{"compound": "orthorhombic MnFe3PdPt5", "space_group": "Pmm2, No. 25", "method": "r2SCAN", "remark": "not the ground state", "bulk modulus K [GPa]": 206}
{"compound": "trigonal Ta2CrSi2C5", "space_group": "P3m1, No. 156", "method": "PET-OMat-S (machine-learned potential)", "bulk modulus K [GPa]": 187}
{"compound": "tetragonal Sr2MgAl7", "space_group": "P-4m2, No. 115", "method": "r2SCAN", "bulk modulus K [GPa]": 55}
{"compound": "Y4Sb3Se", "space_group": "Pmm2", "method": "PET-OMat-S (machine-learned potential)", "bulk modulus K [GPa]": 58}